First-principles data

| Formula | Case | Theory | Remark | Result |
|---|---|---|---|---|
| a 6-atom Cu cluster on Si(100)-(2×1), with one H on each dimer atom | lowest form found, unreacted with the surface | HSE06+D3(BJ)//r2SCAN+rVV10 | the same calculation in r2SCAN+rVV10 missed its lab check; an atom lies within the surface; includes the cost of raising sunken adatoms to the surface; rests on an intact structure that is metastable against reacting with the surface | binding energy per atom against isolated adatoms (positive if bound) 0.68 eV |
| Ag_2 cluster adsorbed on Al(111) | most stable configuration found, no reaction with the surface | PBEsol | the same calculation in r2SCAN+rVV10 missed its lab check | binding energy per atom against isolated adatoms (positive if bound) 0.15 eV; energy to detach one atom as an isolated adatom 0.30 eV; energy per atom relative to the bulk metal 0.43 eV; binding energy per atom against free atoms (positive if bound) 2.66 eV |
| W_2 cluster on the clean wurtzite ZnO(10-10) surface | most stable configuration found, no reaction with the surface | PBEsol | the same calculation in r2SCAN+rVV10 missed its lab check; rests on an intact structure that is metastable against reacting with the surface | binding energy per atom against isolated adatoms (positive if bound) 2.25 eV; energy to detach one atom as an isolated adatom 4.49 eV; energy per atom relative to the bulk metal 4.03 eV; binding energy per atom against free atoms (positive if bound) 5.11 eV |
| a 4-atom Ru cluster on Ir(111) | lowest form found, unreacted with the surface | r2SCAN+rVV10 | this method missed its lab check | binding energy per atom against isolated adatoms (positive if bound) 0.50 eV; energy to detach one atom as an isolated adatom 0.74 eV; energy per atom relative to the bulk metal 1.22 eV; binding energy per atom against free atoms (positive if bound) 5.45 eV; energy to split into adsorbed clusters of 2 and 2 atoms 1.37 eV |